{"compound": "CO adsorbate on the Ti-terminated face of bare TiN(111)", "system": "molecular adsorbate, areal density 1.08 nm⁻²", "method": "r2SCAN+rVV10", "remark": "the slab's magnetism is unchecked; the slab's magnetism is probably much exaggerated", "shortest bond from adsorbate O to surface Ti [Å]": 2.13, "shortest bond from adsorbate C to surface Ti [Å]": 1.98, "largest change in C-O bond length on adsorption [Å]": 0.227}
{"compound": "Cr(CO)₆ adsorbed on the clean C54 TiSi₂(001) surface", "system": "molecular adsorbate, areal density 0.64 nm⁻²", "method": "rev-vdW-DF2", "remark": "the thin slab distorts; the surface is metastable, as it has a lower form", "shortest bond from adsorbate O to surface Ti [Å]": 1.89}